formula  symmetry  system  theory  remark  CBM effective mass [m_e]  measured
Au2HgGeS4  Pmn2_1, No. 31  -  PBEsol  -  0.39  -
SiO2  P212121  +1% biaxial strain in the (001) plane  r2SCAN  -  0.55  SiO2 (amorphous): electron mass 0.5 m_e (film, tunnelling effective mass, thermally grown thin oxide, Fowler-Nordheim tunnelling)
AgHgSI  Pmma, No. 51  +2.4% (001) biaxial strain, out-of-plane dimension fixed  HSE06  -  0.26  -
C4H9Cl2F3O3PSSb  P2_1/c, No. 14  -  r²SCAN+D3(BJ)  -  2.97  -
C10H8BrNO2S  P-1  -  LDA  -  1.84  -
Ba2Ag2O2Se  Immm, No. 71  -  OFR2  -  0.22  -
CH4N2Se  P4/nmm  at 1 GPa  HSE06+D3  -  0.73  -
LaH2Br  R-3m, No. 166  in the unit cell of LaH2I  r²SCAN+rVV10  -  2.69  -
Al2Ti2O7  C2/c  +2.25% uniaxial strain along [001]  PBEsol  doubtful  4.37  -
Sr6TeS4Se  C2/m, No. 12  at a pressure of 0.5 GPa  SCAN  doubtful  0.41  -
ordered In0.25Al0.75P0.5Sb0.5  Cmm2, No. 35  -  SG4  -  0.19  -
rubidium tin chloride Rb2SnCl6  Fm-3m, No. 225  in the unit cell of K2SnCl6  WC  -  0.40  -
barium strontium scandium oxide BaSr2Sc4O9  R-3m, No. 166  -  r2SCAN  -  0.70  -
CO2  R-3m, No. 166  -  GLLB-SC  -  0.84  -
C8H7BrO2Ru  P-1, No. 2  -  HSE06+D3(BJ)  doubtful  2.48  -
Sb2S3  R-3c, No. 167  -  LDA  -  0.33  -